DFT results

Crystal	Space group	System	Theory	Energy relative to the unstrained cell [meV/atom]	Uniaxial stress, positive in tension [GPa]
fluorite-type PtAl2	Fm-3m	-3.6% uniaxial strain along [001]	MEAM (force field)	-3.728	0.792
AlN	P42/mnm, No. 136	ε_[110] = -3%, uniaxial	PET-MAD-S 1.6 (machine-learned potential)	9.260	-9.097